First-principles data

When the initial uptake of MoCl5 after the inhibitor 3-hexyne (100 Pa; a full layer wherever it stays) on clean (0001) surface of ruthenium in comparison with amorphous SiO2 bearing 4.1 OH per square nanometer (at 10 Pa precursor) is calculated with transition-state theory on r2SCAN+rVV10 (no better than guessing on published processes) (remark: this method missed its lab check on sticking probabilities; first steps on ideal surfaces, not a film's selectivity; one patch of a glass that a learned potential made; the limits are for a further step that takes 1 s or no time; the slab has a lower form; this approach missed its lab check on selectivity; uptake on Ru(0001) is rough; uptake on SiO2 may be too low), the lower limit of log10 of the uptake-rate ratio Ru(0001)/SiO2 at 400 °C is -2.7, the lower limit of log10 of the uptake-rate ratio Ru(0001)/SiO2 at 550 °C is -4.7, the orders of magnitude by which uptake on Ru(0001) is faster than on SiO2 at 400 °C, upper limit is 1.8 and the orders of magnitude by which uptake on Ru(0001) is faster than on SiO2 at 550 °C, upper limit is 2.1.